According to r2SCAN, vacancy-assisted Os migration in ScAl [Pm-3m, no. 221] (from substitutional Os on the Sc sublattice plus an Sc vacancy, the most stable pair having Os on an Al site) has a Bader charge of Os (in the lowest state) of -2.94 e, a magnetic moment of Os (in the lowest state) of 0 μB, a relaxation volume (in the lowest state) of -24.5 Å³, a shortest Os-Al distance (in the lowest state) of 2.73 Å and a shortest Os-Sc distance (in the lowest state) of 2.82 Å.